Relaxed structures from a DFT study of the ligand transfer O* + CF4 → O-CF3* + F*, which hands F to a top Si atom (originally bonded to 4 O) on amorphous SiO2 with 1.4 free OH per nm²

They can include metastable forms and reference structures, such as a clean host or a free molecule. Learned potentials proposed many of the starting structures, and made any amorphous part.

A slab (CF4H8O58Si29), relaxed in r2SCAN+rVV10 with the first 34 atoms held:
100
Lattice="12.0481 0 0 -0.1842 12.0409 0 0 0 27.5" pbc="T T F"
H 6.495 8.504 6
H 1.397 2.37 6.221
H 5.891 4.253 6.189
H 11.44 11.547 6.235
O 0.269 11.591 6.618
O 0.771 2.226 6.933
O 8.161 3.645 7.092
H 10.633 4.226 7.212
Si 6.606 3.958 7.436
Si 6.571 8.685 7.449
Si 0.771 0.764 7.654
O 7.192 10.182 7.743
H 2.94 4.14 7.884
Si 9.444 3.98 8.027
O 5.941 2.668 8.148
O 7.549 7.546 8.092
O 5.076 8.57 8.086
O 2.237 0.405 8.21
O 6.488 5.182 8.481
O 9.145 0.083 8.704
O 11.695 0.874 8.784
O 9.067 5.368 8.81
O 3.884 10.753 8.875
O 9.703 2.679 8.951
Si 7.654 6.183 8.968
Si 7.948 10.878 9
Si 3.326 0.06 9.347
Si 10.2 1.178 9.301
Si 4.285 9.267 9.312
O 8.806 9.659 9.647
O 2.968 8.441 9.835
O 6.863 11.426 10.101
O 5.329 9.28 10.562
O 2.308 11.819 10.685
Si 2.977 4.296 9.356
O 3.07 5.888 9.524
Si 5.34 2.507 9.635
O 4.484 1.142 9.652
O 4.333 3.698 10.004
O 1.744 3.646 10.21
O 6.591 2.651 10.648
O 7.392 6.406 10.552
Si 2.864 7.042 10.608
O 10.467 1.078 10.869
O 1.411 6.794 11.285
Si 9.112 9.532 11.278
O 9.172 3.249 11.538
O 4.099 7.126 11.669
O 10.526 10.172 11.732
Si 7.07 11.627 11.681
Si 7.736 2.522 11.757
Si 1.373 3.324 11.769
O 9.017 8 11.784
O 8.114 0.943 11.852
Si 10.458 2.3 11.92
O 11.814 3.158 11.885
Si 7.742 7.011 12.01
Si 5.053 8.423 11.957
O 7.956 10.343 12.085
Si 2.032 0.294 12.16
O 2.099 1.933 12.224
O 6.459 7.875 12.526
O 0.316 11.917 12.503
O 5.794 11.929 12.645
O 1.789 4.625 12.686
Si 1.213 6.165 12.773
O 4.321 9.391 13.017
Si 11.339 10.764 13.016
O 8.073 5.898 13.14
O 7.226 2.975 13.194
O 2.833 11.64 13.249
O 10.203 1.597 13.332
O 11.748 6.11 13.36
O 0.223 9.558 13.565
O 1.946 7.31 13.692
Si 3.611 10.44 14.025
O 10.26 11.335 14.149
Si 9.332 0.525 14.231
Si 6.26 0.086 14.279
O 7.695 11.718 14.318
Si 1.202 8.581 14.423
Si 7.538 2.652 14.757
Si 8.254 5.694 14.76
F 0.657 2.306 14.933
O 2.471 9.565 14.869
O 4.856 11.177 14.866
O 6.257 1.581 14.989
Si 11.406 6.352 14.956
O 9.794 6.151 15.106
F 2.791 2.545 15.221
O 8.822 1.747 15.252
O 7.853 4.173 15.28
H 7.223 7.57 15.417
O 0.091 7.785 15.369
O 7.223 6.626 15.585
C 1.69 2.033 15.729
F 1.813 0.716 15.835
O 0.095 5.255 15.896
H 11.695 4.418 16.03
F 1.458 2.55 16.924

A slab (CF4H8O58Si29), relaxed in r2SCAN+rVV10 with the first 34 atoms held:
100
Lattice="12.0481 0 0 -0.1842 12.0409 0 0 0 27.5" pbc="T T F"
H 6.495 8.504 6
H 1.397 2.37 6.221
H 5.891 4.253 6.189
H 11.44 11.547 6.235
O 0.269 11.591 6.618
O 0.771 2.226 6.933
O 8.161 3.645 7.092
H 10.633 4.226 7.212
Si 6.606 3.958 7.436
Si 6.571 8.685 7.449
Si 0.771 0.764 7.654
O 7.192 10.182 7.743
H 2.94 4.14 7.884
Si 9.444 3.98 8.027
O 5.941 2.668 8.148
O 7.549 7.546 8.092
O 5.076 8.57 8.086
O 2.237 0.405 8.21
O 6.488 5.182 8.481
O 9.145 0.083 8.704
O 11.695 0.874 8.784
O 9.067 5.368 8.81
O 3.884 10.753 8.875
O 9.703 2.679 8.951
Si 7.654 6.183 8.968
Si 7.948 10.878 9
Si 3.326 0.06 9.347
Si 10.2 1.178 9.301
Si 4.285 9.267 9.312
O 8.806 9.659 9.647
O 2.968 8.441 9.835
O 6.863 11.426 10.101
O 5.329 9.28 10.562
O 2.308 11.819 10.685
Si 2.977 4.297 9.354
O 3.064 5.889 9.525
Si 5.338 2.507 9.633
O 4.482 1.144 9.651
O 4.333 3.7 10.004
O 1.745 3.644 10.205
O 6.588 2.647 10.648
O 7.396 6.402 10.554
Si 2.858 7.043 10.607
O 10.467 1.084 10.871
O 1.402 6.802 11.282
Si 9.109 9.524 11.278
O 9.165 3.254 11.53
O 4.091 7.124 11.67
O 10.526 10.164 11.722
Si 7.073 11.624 11.681
O 8.12 0.939 11.846
Si 7.735 2.517 11.751
Si 1.371 3.328 11.764
O 9.013 7.994 11.788
Si 10.455 2.312 11.915
O 11.81 3.171 11.876
Si 7.737 7.007 12.018
Si 5.048 8.421 11.955
O 7.954 10.337 12.084
Si 2.031 0.298 12.16
O 2.093 1.938 12.228
O 6.448 7.863 12.523
O 0.313 11.918 12.483
O 5.793 11.927 12.64
O 1.784 4.632 12.68
Si 1.202 6.17 12.767
O 4.31 9.39 13.01
Si 11.338 10.767 12.999
O 8.06 5.886 13.147
O 7.223 2.962 13.191
O 10.203 1.628 13.338
O 2.821 11.64 13.255
O 11.737 6.116 13.355
O 0.222 9.566 13.56
O 1.937 7.31 13.693
Si 3.607 10.438 14.023
O 10.268 11.359 14.121
Si 9.336 0.537 14.224
Si 6.26 0.077 14.275
O 7.7 11.729 14.299
Si 1.193 8.585 14.419
Si 7.529 2.638 14.753
Si 8.262 5.685 14.764
O 2.468 9.561 14.869
O 4.853 11.172 14.861
O 6.25 1.572 14.989
Si 11.404 6.354 14.954
O 9.798 6.116 15.116
F 8.97 9.047 15.208
O 8.819 1.748 15.255
O 7.814 4.167 15.278
O 0.077 7.793 15.365
O 7.341 6.725 15.596
H 6.414 6.511 15.713
O 0.121 5.269 15.886
H 11.756 4.41 15.996
C 8.558 9.425 16.405
F 7.243 9.568 16.406
F 9.118 10.595 16.716
F 8.916 8.531 17.308

A slab (CF4H8O58Si29), relaxed in r2SCAN+rVV10 with the first 34 atoms held:
100
Lattice="12.0481 0 0 -0.1842 12.0409 0 0 0 27.5" pbc="T T F"
H 6.495 8.504 6
H 1.397 2.37 6.221
H 5.891 4.253 6.189
H 11.44 11.547 6.235
O 0.269 11.591 6.618
O 0.771 2.226 6.933
O 8.161 3.645 7.092
H 10.633 4.226 7.212
Si 6.606 3.958 7.436
Si 6.571 8.685 7.449
Si 0.771 0.764 7.654
O 7.192 10.182 7.743
H 2.94 4.14 7.884
Si 9.444 3.98 8.027
O 5.941 2.668 8.148
O 7.549 7.546 8.092
O 5.076 8.57 8.086
O 2.237 0.405 8.21
O 6.488 5.182 8.481
O 9.145 0.083 8.704
O 11.695 0.874 8.784
O 9.067 5.368 8.81
O 3.884 10.753 8.875
O 9.703 2.679 8.951
Si 7.654 6.183 8.968
Si 7.948 10.878 9
Si 3.326 0.06 9.347
Si 10.2 1.178 9.301
Si 4.285 9.267 9.312
O 8.806 9.659 9.647
O 2.968 8.441 9.835
O 6.863 11.426 10.101
O 5.329 9.28 10.562
O 2.308 11.819 10.685
Si 2.972 4.296 9.356
O 3.058 5.888 9.53
Si 5.339 2.509 9.635
O 4.483 1.144 9.652
O 4.33 3.701 10.002
O 1.74 3.644 10.209
O 7.381 6.414 10.548
Si 2.858 7.045 10.61
O 6.582 2.66 10.656
O 10.469 1.083 10.869
O 1.404 6.813 11.29
Si 9.109 9.53 11.277
O 9.165 3.254 11.53
O 4.096 7.126 11.67
O 10.524 10.169 11.727
Si 7.071 11.627 11.681
O 8.116 0.942 11.832
Si 7.734 2.52 11.757
Si 1.365 3.326 11.768
O 9.012 7.997 11.782
Si 10.451 2.308 11.919
O 11.807 3.165 11.88
Si 7.742 7.005 12.007
Si 5.052 8.422 11.956
O 7.949 10.336 12.083
Si 2.033 0.298 12.161
O 2.094 1.938 12.228
O 6.452 7.857 12.544
O 0.318 11.915 12.489
O 5.795 11.931 12.645
O 1.777 4.634 12.681
Si 1.196 6.171 12.77
O 4.321 9.388 13.017
Si 11.34 10.766 13.004
O 8.073 5.877 13.119
O 7.236 2.956 13.204
O 10.191 1.613 13.333
O 2.829 11.64 13.253
O 11.733 6.124 13.358
O 0.223 9.556 13.553
O 1.938 7.299 13.708
Si 3.613 10.441 14.024
O 10.277 11.351 14.136
Si 9.343 0.53 14.239
Si 6.268 0.082 14.279
O 7.705 11.721 14.298
Si 1.195 8.585 14.42
Si 8.252 5.679 14.743
Si 7.552 2.639 14.769
O 2.471 9.561 14.866
O 4.859 11.172 14.863
O 6.265 1.571 14.999
Si 11.387 6.353 14.956
H 6.755 7.305 14.974
O 9.785 6.135 15.106
F 8.959 9.024 15.179
O 8.827 1.73 15.273
O 7.866 4.161 15.282
O 0.083 7.795 15.377
O 7.211 6.652 15.511
O 0.009 5.197 15.876
H 0.825 5.409 16.331
C 8.583 9.377 16.398
F 7.263 9.492 16.435
F 9.129 10.548 16.712
F 8.98 8.471 17.27

A slab (CF4H8O58Si29), relaxed in r2SCAN+rVV10 with the first 34 atoms held:
100
Lattice="12.0481 0 0 -0.1842 12.0409 0 0 0 27.5" pbc="T T F"
H 6.495 8.504 6
H 1.397 2.37 6.221
H 5.891 4.253 6.189
H 11.44 11.547 6.235
O 0.269 11.591 6.618
O 0.771 2.226 6.933
O 8.161 3.645 7.092
H 10.633 4.226 7.212
Si 6.606 3.958 7.436
Si 6.571 8.685 7.449
Si 0.771 0.764 7.654
O 7.192 10.182 7.743
H 2.94 4.14 7.884
Si 9.444 3.98 8.027
O 5.941 2.668 8.148
O 7.549 7.546 8.092
O 5.076 8.57 8.086
O 2.237 0.405 8.21
O 6.488 5.182 8.481
O 9.145 0.083 8.704
O 11.695 0.874 8.784
O 9.067 5.368 8.81
O 3.884 10.753 8.875
O 9.703 2.679 8.951
Si 7.654 6.183 8.968
Si 7.948 10.878 9
Si 3.326 0.06 9.347
Si 10.2 1.178 9.301
Si 4.285 9.267 9.312
O 8.806 9.659 9.647
O 2.968 8.441 9.835
O 6.863 11.426 10.101
O 5.329 9.28 10.562
O 2.308 11.819 10.685
Si 3.036 4.291 9.377
O 4.464 1.148 9.641
Si 5.366 2.468 9.626
O 3.016 5.878 9.612
O 4.426 3.714 10.017
O 1.827 3.59 10.208
O 6.701 2.352 10.541
O 7.332 6.411 10.533
Si 2.819 7.067 10.664
O 10.395 1.069 10.88
Si 9.126 9.457 11.262
O 1.38 6.907 11.405
O 9.118 3.207 11.604
O 11.784 3.232 11.701
O 4.065 7.135 11.709
O 10.576 10.035 11.666
Si 7.068 11.55 11.7
Si 7.699 2.465 11.775
Si 1.357 3.355 11.754
O 8.978 7.931 11.773
Si 10.482 2.325 11.903
Si 5.024 8.435 11.949
Si 7.66 6.998 12.005
O 7.991 10.301 12.075
Si 2.001 0.299 12.153
O 8.168 0.868 12.169
O 1.989 1.935 12.247
O 6.428 7.916 12.52
O 0.321 11.802 12.475
O 5.764 11.845 12.602
O 1.766 4.674 12.652
Si 1.086 6.179 12.842
O 4.256 9.434 12.928
O 6.89 3.024 13.012
Si 11.264 10.721 12.982
O 7.846 5.822 13.09
O 2.86 11.732 13.231
O 10.376 1.657 13.348
O 11.609 5.878 13.314
O 0.048 9.541 13.746
Si 9.139 0.589 13.92
O 1.627 7.304 13.913
O 10.05 11.363 13.88
Si 3.614 10.492 13.955
Si 6.201 -0.001 14.26
H 11.183 2.83 14.434
O 7.601 11.672 14.39
Si 7.153 2.657 14.584
Si 1.196 8.738 14.565
O 11.739 3.577 14.712
Si 11.162 5.072 14.677
Si 8.016 5.462 14.673
O 8.569 1.902 14.814
O 2.508 9.659 14.796
O 6 1.52 14.852
O 9.576 5.12 14.872
O 4.837 11.099 14.862
O 7.18 4.143 15.221
O 7.52 6.764 15.478
F 10.447 8.26 15.805
F 11.848 5.814 15.887
O 0.607 8.453 16.072
H 7.533 6.772 16.436
C 11.453 8.752 16.56
F 11.259 10.085 16.637
F 11.323 8.25 17.785

A slab (CF4H8O58Si29), relaxed in r2SCAN+rVV10 with the first 34 atoms held:
100
Lattice="12.0481 0 0 -0.1842 12.0409 0 0 0 27.5" pbc="T T F"
H 6.495 8.504 6
H 1.397 2.37 6.221
H 5.891 4.253 6.189
H 11.44 11.547 6.235
O 0.269 11.591 6.618
O 0.771 2.226 6.933
O 8.161 3.645 7.092
H 10.633 4.226 7.212
Si 6.606 3.958 7.436
Si 6.571 8.685 7.449
Si 0.771 0.764 7.654
O 7.192 10.182 7.743
H 2.94 4.14 7.884
Si 9.444 3.98 8.027
O 5.941 2.668 8.148
O 7.549 7.546 8.092
O 5.076 8.57 8.086
O 2.237 0.405 8.21
O 6.488 5.182 8.481
O 9.145 0.083 8.704
O 11.695 0.874 8.784
O 9.067 5.368 8.81
O 3.884 10.753 8.875
O 9.703 2.679 8.951
Si 7.654 6.183 8.968
Si 7.948 10.878 9
Si 3.326 0.06 9.347
Si 10.2 1.178 9.301
Si 4.285 9.267 9.312
O 8.806 9.659 9.647
O 2.968 8.441 9.835
O 6.863 11.426 10.101
O 5.329 9.28 10.562
O 2.308 11.819 10.685
Si 3.041 4.29 9.376
O 4.465 1.146 9.641
Si 5.368 2.465 9.626
O 3.026 5.877 9.609
O 4.43 3.712 10.019
O 1.83 3.591 10.206
O 6.709 2.343 10.531
O 7.337 6.408 10.536
Si 2.823 7.065 10.661
O 10.393 1.071 10.88
Si 9.123 9.459 11.262
O 1.381 6.904 11.397
O 9.119 3.209 11.604
O 11.788 3.231 11.698
O 4.066 7.136 11.709
O 10.571 10.043 11.66
Si 7.065 11.551 11.7
Si 7.699 2.467 11.771
Si 1.361 3.356 11.753
O 8.978 7.934 11.778
Si 10.484 2.327 11.902
Si 7.663 6.993 12.01
Si 5.025 8.435 11.951
O 7.986 10.301 12.077
Si 2 0.302 12.152
O 8.168 0.869 12.172
O 1.995 1.937 12.246
O 6.429 7.914 12.522
O 0.315 11.814 12.468
O 1.773 4.675 12.649
O 5.761 11.85 12.6
Si 1.09 6.179 12.835
O 4.258 9.433 12.934
O 6.875 3.03 12.994
Si 11.258 10.733 12.973
O 7.861 5.832 13.107
O 2.852 11.726 13.231
O 10.377 1.66 13.347
O 11.614 5.873 13.305
O 0.047 9.553 13.732
Si 9.129 0.599 13.912
O 1.622 7.312 13.902
O 10.039 11.368 13.871
Si 3.61 10.491 13.959
Si 6.193 0.009 14.26
H 11.19 2.82 14.426
O 7.594 11.679 14.393
Si 7.139 2.675 14.57
Si 1.188 8.744 14.553
O 11.752 3.565 14.698
Si 11.179 5.062 14.67
Si 8.032 5.468 14.699
O 5.991 1.533 14.842
O 8.556 1.918 14.794
O 2.501 9.659 14.8
O 9.595 5.124 14.869
O 4.833 11.104 14.861
O 7.167 4.16 15.202
O 7.543 6.681 15.636
F 10.422 8.19 15.685
H 8.14 7.415 15.796
F 11.88 5.801 15.873
O 0.567 8.458 16.05
C 11.391 8.704 16.5
F 11.137 10.023 16.59
F 11.221 8.168 17.7

A slab (CF4H8O58Si29), relaxed in r2SCAN+rVV10 with the first 34 atoms held:
100
Lattice="12.0481 0 0 -0.1842 12.0409 0 0 0 27.5" pbc="T T F"
H 6.495 8.504 6
H 1.397 2.37 6.221
H 5.891 4.253 6.189
H 11.44 11.547 6.235
O 0.269 11.591 6.618
O 0.771 2.226 6.933
O 8.161 3.645 7.092
H 10.633 4.226 7.212
Si 6.606 3.958 7.436
Si 6.571 8.685 7.449
Si 0.771 0.764 7.654
O 7.192 10.182 7.743
H 2.94 4.14 7.884
Si 9.444 3.98 8.027
O 5.941 2.668 8.148
O 7.549 7.546 8.092
O 5.076 8.57 8.086
O 2.237 0.405 8.21
O 6.488 5.182 8.481
O 9.145 0.083 8.704
O 11.695 0.874 8.784
O 9.067 5.368 8.81
O 3.884 10.753 8.875
O 9.703 2.679 8.951
Si 7.654 6.183 8.968
Si 7.948 10.878 9
Si 3.326 0.06 9.347
Si 10.2 1.178 9.301
Si 4.285 9.267 9.312
O 8.806 9.659 9.647
O 2.968 8.441 9.835
O 6.863 11.426 10.101
O 5.329 9.28 10.562
O 2.308 11.819 10.685
Si 3.033 4.29 9.377
O 4.464 1.148 9.641
Si 5.364 2.469 9.626
O 3.008 5.876 9.616
O 4.424 3.715 10.017
O 1.823 3.585 10.205
O 6.698 2.354 10.541
O 7.327 6.414 10.531
Si 2.818 7.068 10.666
O 10.398 1.069 10.88
Si 9.128 9.456 11.263
O 1.382 6.917 11.414
O 9.116 3.206 11.606
O 11.779 3.235 11.703
O 4.067 7.134 11.708
O 10.577 10.031 11.675
Si 7.07 11.548 11.7
Si 7.698 2.462 11.776
Si 1.353 3.354 11.752
O 8.975 7.929 11.772
Si 10.48 2.324 11.905
Si 5.023 8.436 11.948
Si 7.654 7 12.003
O 7.995 10.301 12.075
Si 2.004 0.297 12.155
O 8.168 0.867 12.165
O 1.978 1.932 12.246
O 6.427 7.922 12.522
O 0.335 11.779 12.492
O 1.765 4.674 12.647
O 5.768 11.84 12.604
Si 1.081 6.176 12.843
O 4.25 9.435 12.923
O 6.889 3.017 13.014
Si 11.269 10.705 12.997
O 7.83 5.821 13.085
O 2.882 11.751 13.226
O 11.601 5.868 13.299
O 10.378 1.655 13.35
O 0.032 9.511 13.763
Si 9.146 0.587 13.927
O 1.61 7.288 13.933
Si 3.618 10.501 13.948
O 10.057 11.36 13.892
Si 6.022 12.031 14.262
H 11.219 2.826 14.45
O 7.608 11.668 14.39
Si 7.149 2.648 14.586
Si 1.201 8.73 14.577
O 11.766 3.583 14.718
Si 11.149 5.063 14.662
Si 8.005 5.44 14.662
O 8.569 1.899 14.818
O 9.559 5.06 14.823
O 2.499 9.679 14.778
O 6 1.509 14.855
O 4.846 11.086 14.863
O 7.158 4.135 15.223
O 7.551 6.746 15.488
F 11.773 5.848 15.875
O 0.64 8.406 16.085
H 7.412 6.694 16.434
F -0.033 10.473 16.591
C 0.401 9.28 17.063
F 1.499 9.525 17.792
F 11.512 8.805 17.881

A slab (CF4H8O58Si29), relaxed in r2SCAN+rVV10 with the first 34 atoms held:
100
Lattice="12.0481 0 0 -0.1842 12.0409 0 0 0 27.5" pbc="T T F"
H 6.495 8.504 6
H 1.397 2.37 6.221
H 5.891 4.253 6.189
H 11.44 11.547 6.235
O 0.269 11.591 6.618
O 0.771 2.226 6.933
O 8.161 3.645 7.092
H 10.633 4.226 7.212
Si 6.606 3.958 7.436
Si 6.571 8.685 7.449
Si 0.771 0.764 7.654
O 7.192 10.182 7.743
H 2.94 4.14 7.884
Si 9.444 3.98 8.027
O 5.941 2.668 8.148
O 7.549 7.546 8.092
O 5.076 8.57 8.086
O 2.237 0.405 8.21
O 6.488 5.182 8.481
O 9.145 0.083 8.704
O 11.695 0.874 8.784
O 9.067 5.368 8.81
O 3.884 10.753 8.875
O 9.703 2.679 8.951
Si 7.654 6.183 8.968
Si 7.948 10.878 9
Si 3.326 0.06 9.347
Si 10.2 1.178 9.301
Si 4.285 9.267 9.312
O 8.806 9.659 9.647
O 2.968 8.441 9.835
O 6.863 11.426 10.101
O 5.329 9.28 10.562
O 2.308 11.819 10.685
Si 2.947 4.302 9.367
O 4.471 1.153 9.649
Si 5.324 2.517 9.628
O 2.966 5.89 9.591
O 4.321 3.717 9.993
O 1.724 3.638 10.222
O 7.338 6.419 10.535
O 6.571 2.64 10.644
Si 2.835 7.07 10.658
O 10.477 1.099 10.874
Si 9.12 9.484 11.292
O 1.413 6.936 11.425
O 9.132 3.253 11.537
Si 7.714 2.495 11.747
O 4.089 7.128 11.694
Si 7.094 11.604 11.674
O 8.128 0.926 11.831
Si 1.325 3.357 11.782
O 8.977 7.945 11.788
O 10.543 10.073 11.821
Si 10.43 2.326 11.926
O 11.766 3.212 11.88
Si 5.043 8.433 11.941
Si 7.664 6.998 12.008
O 7.978 10.325 12.081
Si 2.032 0.307 12.162
O 2.014 1.946 12.235
O 6.437 7.92 12.529
O 0.367 11.798 12.545
O 5.813 11.884 12.631
O 1.73 4.676 12.696
Si 1.099 6.198 12.84
O 4.279 9.438 12.92
O 7.809 5.809 13.095
Si 11.331 10.717 13.104
O 7.179 2.9 13.186
O 11.577 6.026 13.195
O 2.924 11.759 13.231
O 10.204 1.63 13.347
O 0.154 9.525 13.808
Si 3.697 10.525 13.946
O 1.677 7.274 13.954
Si 9.331 0.567 14.244
O 10.263 11.38 14.181
Si 6.294 0.014 14.259
O 7.725 11.715 14.303
Si 1.324 8.735 14.589
Si 8.021 5.406 14.666
Si 10.897 6.047 14.678
Si 7.367 2.564 14.763
O 9.612 5.09 14.761
O 2.606 9.69 14.816
F 10.41 7.539 14.916
O 4.936 11.097 14.858
O 6.151 1.476 14.981
O 8.735 1.784 15.232
O 7.297 4.08 15.332
O 7.517 6.687 15.509
O 11.935 5.582 15.819
O 0.824 8.319 16.116
H 0.436 6.266 16.214
H 7.35 6.58 16.447
F 11.697 10.128 16.675
C 0.432 9.128 17.111
F 1.475 9.681 17.742
F 11.789 8.418 18.005

A slab (CF4H8O58Si29), relaxed in r2SCAN+rVV10 with the first 34 atoms held:
100
Lattice="12.0481 0 0 -0.1842 12.0409 0 0 0 27.5" pbc="T T F"
H 6.495 8.504 6
H 1.397 2.37 6.221
H 5.891 4.253 6.189
H 11.44 11.547 6.235
O 0.269 11.591 6.618
O 0.771 2.226 6.933
O 8.161 3.645 7.092
H 10.633 4.226 7.212
Si 6.606 3.958 7.436
Si 6.571 8.685 7.449
Si 0.771 0.764 7.654
O 7.192 10.182 7.743
H 2.94 4.14 7.884
Si 9.444 3.98 8.027
O 5.941 2.668 8.148
O 7.549 7.546 8.092
O 5.076 8.57 8.086
O 2.237 0.405 8.21
O 6.488 5.182 8.481
O 9.145 0.083 8.704
O 11.695 0.874 8.784
O 9.067 5.368 8.81
O 3.884 10.753 8.875
O 9.703 2.679 8.951
Si 7.654 6.183 8.968
Si 7.948 10.878 9
Si 3.326 0.06 9.347
Si 10.2 1.178 9.301
Si 4.285 9.267 9.312
O 8.806 9.659 9.647
O 2.968 8.441 9.835
O 6.863 11.426 10.101
O 5.329 9.28 10.562
O 2.308 11.819 10.685
Si 2.953 4.3 9.367
O 4.471 1.152 9.648
Si 5.326 2.513 9.627
O 2.974 5.889 9.587
O 4.326 3.715 9.995
O 1.729 3.638 10.223
O 7.337 6.417 10.536
O 6.582 2.623 10.631
Si 2.841 7.067 10.654
O 10.473 1.097 10.874
Si 9.118 9.483 11.29
O 1.419 6.933 11.419
O 9.131 3.247 11.545
Si 7.712 2.491 11.749
O 4.096 7.125 11.69
Si 7.091 11.6 11.676
Si 1.325 3.356 11.782
O 8.975 7.944 11.791
O 10.54 10.074 11.812
O 8.128 0.92 11.853
Si 10.432 2.322 11.929
O 11.766 3.212 11.875
Si 5.043 8.433 11.941
Si 7.663 6.992 12.01
O 7.974 10.321 12.082
Si 2.031 0.304 12.163
O 2.011 1.944 12.235
O 6.439 7.922 12.534
O 0.365 11.794 12.547
O 5.808 11.876 12.63
O 1.73 4.674 12.696
Si 1.104 6.198 12.835
O 4.275 9.432 12.923
O 7.812 5.82 13.112
Si 11.325 10.715 13.099
O 7.149 2.907 13.171
O 11.578 6.035 13.178
O 2.923 11.757 13.229
O 10.219 1.621 13.348
O 0.138 9.513 13.799
O 1.677 7.275 13.949
Si 3.691 10.521 13.947
Si 9.319 0.567 14.234
O 10.245 11.369 14.171
Si 6.285 0.013 14.26
O 7.715 11.706 14.314
Si 1.315 8.734 14.584
Si 7.343 2.576 14.75
O 9.63 5.023 14.712
Si 8.044 5.395 14.685
Si 10.888 6.013 14.654
O 2.594 9.691 14.814
F 10.326 7.489 14.889
O 4.931 11.091 14.859
O 6.136 1.478 14.969
O 8.715 1.795 15.202
O 7.276 4.089 15.317
H 8.008 7.456 15.544
O 7.606 6.594 15.67
O 11.93 5.592 15.803
O 0.797 8.316 16.103
H 0.425 6.286 16.189
F 0.002 10.328 16.642
C 0.449 9.145 17.102
F 11.526 8.589 17.825
F 1.481 9.391 17.912
